{"formula": "Al on Mo's site beside a vacancy of S in free-standing monolayer 2H-MoS2", "xc": "HSE06", "remark": "such values missed their lab check", "charge-state transition level (0/+1) referenced to the VBM [eV]": 0.26, "charge-state transition level (0/+1) under the CBM [eV]": 1.96, "ε(+1/0) − E_vac [eV]": -6.12, "charge-state transition level (-1/0) referenced to the VBM [eV]": 1.14, "charge-state transition level (-1/0) under the CBM [eV]": 1.08, "ε(0/-1) − E_vac [eV]": -5.24}
{"formula": "4H-SiC", "sg": "P63mc", "case": "Al on Si's site next to Mg on Si's site, in its lowest form at each charge", "xc": "r²SCAN", "remark": "the spin is unsure; not checked against measurements", "charge-state transition level (-1/0) referenced to the VBM [eV]": 0.48, "pressure derivative of the (0/-1) level position above the valence-band maximum [meV/GPa]": 1, "pressure coefficient of the (0/-1) transition level relative to the conduction band, as depth below the CBM [meV/GPa]": 1}